Simulation summary

r2SCAN+rVV10 run on polar orthorhombic (Pca21) HfO2 with Sb on 18.8% of the cation sites and compensating vacancies on 4.69% of the O sites, stress-free, one quasi-random Hf26Sb6O61 cell (remark: not checked against measurements) finished: Hill bulk modulus, BH = 159 GPa, arithmetic mean of the Voigt and Reuss shear moduli = 84 GPa
r2SCAN+rVV10 run on baddeleyite-type (P21/c) Hf₀.₅Zr₀.₅O₂ with Ca substituting 3.12% of the cations, dopant-compensating vacancies on 1.56% of the O sites and additional uncompensated vacancies on 3.12% of the O sites, fully relaxed, single Zr₁₆Hf₁₅CaO₆₁ SQS (remark: not checked against measurements) finished: Hill bulk modulus, BH = 180 GPa, arithmetic mean of the Voigt and Reuss shear moduli = 89 GPa
r2SCAN+rVV10 run on Hf₀.₅Zr₀.₅O₂ in the monoclinic P21/c phase with cation-site fractions of 6.25% Y and 6.25% Gd and a compensating O-site vacancy fraction of 3.12%, fully relaxed, single Hf₁₄Zr₁₄Y₂Gd₂O₆₂ SQS (remark: not checked against measurements) finished: Hill bulk modulus, BH = 185 GPa, arithmetic mean of the Voigt and Reuss shear moduli = 89 GPa
r2SCAN+rVV10 run on polar Pca2₁ phase of ZrO₂ with 6.25 cat.% Al and compensating vacancies on 1.56% of O sites, fully relaxed, single Zr₃₀Al₂O₆₃ SQS (remark: not checked against measurements) finished: Hill bulk modulus, BH = 198 GPa, arithmetic mean of the Voigt and Reuss shear moduli = 86 GPa
r2SCAN+rVV10 run on HfO₂ in the monoclinic P21/c phase with cation-site fractions of 12.5% Gd and 6.25% Ce and a compensating O-site vacancy fraction of 3.12%, fully relaxed, single Hf₂₆Gd₄Ce₂O₆₂ SQS (remark: not checked against measurements) finished: Hill bulk modulus, BH = 191 GPa, arithmetic mean of the Voigt and Reuss shear moduli = 84 GPa
r2SCAN+rVV10 run on polar Pca2₁ Hf₀.₅Zr₀.₅O₂ with cation-site V and anion-site N fractions of 12.5% and 6.25% respectively, fully relaxed, single Hf₁₄Zr₁₄V₄O₆₀N₄ SQS (remark: not checked against measurements; uncertain, as one strain is very soft) finished: Hill bulk modulus, BH = 175 GPa, arithmetic mean of the Voigt and Reuss shear moduli = 82 GPa
DFT-PBEsol run on polar Pca2₁ phase of Hf₀.₅Zr₀.₅O₂ with 3.12 cat.% Be and compensating vacancies on 1.56% of O sites, fully relaxed, single Zr₁₆Hf₁₅BeO₆₃ SQS (remark: not checked against measurements) finished: Hill bulk modulus, BH = 201 GPa, arithmetic mean of the Voigt and Reuss shear moduli = 99 GPa
r2SCAN+rVV10 run on Mn-substituted m-phase ZrO₂ (P21/c) with a Mn cation fraction of 3.12% and a compensating O-vacancy fraction of 1.56%, fully relaxed, single Zr₃₁MnO₆₃ SQS (remark: not checked against measurements) finished: Hill bulk modulus, BH = 183 GPa, arithmetic mean of the Voigt and Reuss shear moduli = 89 GPa
DFT-PBEsol run on polar orthorhombic (Pca21) HfO2 with Zr on 75% of the cation sites, with the dopants filling adjacent cation planes in turn, normal to the polar phase's a axis, stress-free, Zr24Hf8O64 cell (remark: not checked against measurements) finished: Hill bulk modulus, BH = 212 GPa, arithmetic mean of the Voigt and Reuss shear moduli = 107 GPa
DFT-PBEsol run on polar Pca2₁ phase of Hf₀.₅Zr₀.₅O₂ with 12.5 cat.% Sm and compensating vacancies on 3.12% of O sites, fully relaxed, single Hf₁₄Zr₁₄Sm₄O₆₂ SQS (remark: not checked against measurements; the polar phase is strongly distorted) finished: Hill bulk modulus, BH = 198 GPa, arithmetic mean of the Voigt and Reuss shear moduli = 85 GPa
r2SCAN+rVV10 run on polar orthorhombic ZrO₂ whose cation sites are 6.25% La and 6.25% Y, with 3.12% of the O sites vacant to compensate, fully relaxed, single Zr₂₈La₂Y₂O₆₂ SQS (remark: not checked against measurements; the polar phase is strongly distorted) finished: Hill bulk modulus, BH = 199 GPa, arithmetic mean of the Voigt and Reuss shear moduli = 73 GPa
DFT (r2SCAN) run on polar orthorhombic (Pca21) ZrO2 with Ta on 12.5% of the cation sites and N on 6.25% of the anion sites, stress-free, one quasi-random Zr28Ta4O60N4 cell (remark: not checked against measurements) finished: Hill bulk modulus, BH = 208 GPa, arithmetic mean of the Voigt and Reuss shear moduli = 108 GPa